{"compound": "a (100) superlattice of rutile TiO2 and SnO2", "system": "7 and 1 cation planes in turn, stress-free", "method": "r2SCAN+rVV10", "remark": "not checked against measurements; the rutile cell can't hold a distortion that may lower it", "energy relative to 0.875 rutile TiO2 + 0.125 rutile SnO2 [meV per formula unit]": 29.0}